Simulation summary

According to LAK, intermetallic VFeRhPt (Pmmm) (at 3 GPa) (remark: doubtful) has a volume of 14 Å³ per atom.
At the BEEF-vdW level, Pd5CdSb (P4/mmm) shows a formation energy of -0.4 eV per atom.
According to r2SCAN meta-GGA, In3BN2P2 (P3m1) (at 6 GPa) has a computed band gap of 0.0 eV.
According to PET-OMat-S (machine-learned potential), HfTi3N2 (P4mm) has a shear modulus (Hill average) of 108.4 GPa, a Young's modulus (Hill average) of 268.7 GPa, an elastic constant C11 of 329.3 GPa, an elastic constant C12 of 113.6 GPa, an elastic constant C13 of 109.7 GPa and an elastic constant C33 of 239.4 GPa.
At the r2SCAN+rVV10 level, 2H-VS2 (P63/mmc) (+1.2% shear strain between [1-100] and [0001]) shows a net magnetic moment of 0.3 μB per atom.
At the DFT (PBEsol) level, PbCdSn2SeS3 (Cm) (remark: doubtful: the gap is so narrow that the bands may be inverted) shows a hole mass (harmonic mean over directions) of 0.202 m_e.
According to HISS, W5Se6Te4 (P-3m1) (on the lattice of Pt5Se6Te4) has a density of states within about 0.4 eV of the Fermi level of 0.507 states/eV per atom.
At the DFT (PBEsol) level, Ge9Sn (I-4) (-1.6% biaxial strain in the (001) plane) shows a volume of 24 Å³ per atom.
According to WC, aluminum selenide (Al2Se3) (I41md) has a hole mass (harmonic mean over directions) of 0.537 m_e.
At the r2SCAN meta-GGA level, Li8SF6 (R-3) (remark: doubtful) shows a hole mass (harmonic mean over directions) of 6.133 m_e.
When AgInSe2 (chalcopyrite, I-42d) is measured, the density is 5.82 g/cm³ (298 K). At the DFT (PBEsol) level, silver indium selenide (AgInSe2) (P3m1) shows a lattice constant a of 4.289 Å, a lattice constant c of 6.926 Å, a density of 5.729 g/cm³ and a mean distance to the nearest neighbour of 2.579 Å.
At the DFT (PBEsol) level, Al5Te6 (C2/m) shows a bulk modulus of 52 GPa.
According to AM05, magnesium zirconium manganese nitride (Mg2ZrMnN4) (P2/m) has a net magnetic moment of 0.4 μB per atom.
According to r2SCAN meta-GGA, tantalum iridium ruthenium germanide (Ta2Ir5RuGe4) (I4/mmm) (on the lattice of Ta2Ir5RuSi4) (remark: doubtful) has a density of states within about 0.4 eV of the Fermi level of 0.368 states/eV per atom.
According to r2SCAN0, Pb3Te2Br2 (C2/m) (+1.5% biaxial strain in the (001) plane) has a computed smallest direct gap of 2.416 eV and a median energy of the optical transitions of 4.466 eV.
According to r2SCAN meta-GGA, Pd6SbTe2 (I4mm) (-0.5% biaxial strain in the (001) plane) has a strain normal to the (001) plane of 0.618 %.
At the WC level, CaTiSeO6 (P312) shows a computed smallest direct gap of 2.229 eV.
According to PET-MAD-S 1.6+D3(BJ) (machine-learned potential), TiSn3SSe7 (P3m1) has a volume of 25 Å³ per atom.
According to DFT (PBEsol), intermetallic CePt2Zn3 (P6/mmm) (remark: doubtful) has a density of states within about 0.2 eV of the Fermi level of 1.409 states/eV per atom and a largest spin moment on one atom of 0.466 μB.
According to MACE-MPA-0 (machine-learned potential), intermetallic RuCo3NiAg3 (P1) (P1 order with 43% unlike pairs) has a formation energy of 0.3 eV per atom.
At the r2SCAN meta-GGA level, Sn3Ge12Pb (P3m1) (+1% uniaxial strain along [11-20]) shows a lattice constant a of 4.187 Å, a lattice constant c of 27.52 Å, a density of 5.666 g/cm³, a mean distance to the nearest neighbour of 2.528 Å, a shortest distance from Pb to its first shell of neighbours of 2.655 Å and a longest distance from Pb to its first shell of neighbours of 2.703 Å.
According to DFT (PBEsol), cadmium hafnium oxide (Cd2Hf7O16) (R-3) has a volume of 12 Å³ per atom.
According to HSE06 hybrid DFT, Ca2PbO4 (I4/mmm) has a computed smallest direct gap of 3.388 eV and a hole mass (harmonic mean over directions) of 0.604 m_e.
According to r2SCAN+rVV10, potassium lead fluoride (KPb2F5) (I4/mmm) has a computed band gap of 4.3 eV.
At the SevenNet-l3i5 (machine-learned potential) level, yttrium manganese iron germanide (YMnFeGe2) (I-4m2) (+0.75% biaxial strain in the (001) plane) shows an energy relative to the unstrained cell of 0.869 meV/atom and a mean in-plane stress, positive in tension of 1.103 GPa.
According to r2SCAN meta-GGA, HfZrPt2Pd4 (P4/mmm) (-0.8% biaxial strain in the (110) plane) has an energy relative to the unstrained cell of 2.001 meV/atom and a mean in-plane stress, positive in tension of -2.550 GPa.
At the optPBE-vdW level, Zr2AgNiCu2In2 (P-4m2) shows a volume of 17 Å³ per atom.
According to r2SCAN+D3(BJ), calcium tin copper oxide (CaSn2Cu3O6) (P4mm) has a formation energy of -1.2 eV per atom.
According to DFT (PBEsol), Ga5AlN2As4 (Cm) (+3% uniaxial strain along [001]) has a density of states within about 0.4 eV of the Fermi level of 0.047 states/eV per atom, an energy relative to the unstrained cell of 6.220 meV/atom and a uniaxial stress, positive in tension of 3.693 GPa.
According to DFT (PBEsol), intermetallic Ni6Cu5Al (Immm) (+2% uniaxial strain along [010]) has a density of states within about 0.4 eV of the Fermi level of 1.096 states/eV per atom, an energy relative to the unstrained cell of 1.038 meV/atom and a uniaxial stress, positive in tension of 1.641 GPa.
According to HSE06+D3, C2As2F12N2Te4 (P21/c) (at 1 GPa) has a longest distance from N to its first shell of neighbours of 1.153 Å and a change in volume of -6.326 %.
At the PET-MAD-S 1.6 (machine-learned potential) level, yttrium copper arsenide (Y2Cu4As5) (I4/mmm) shows a volume of 18 Å³ per atom.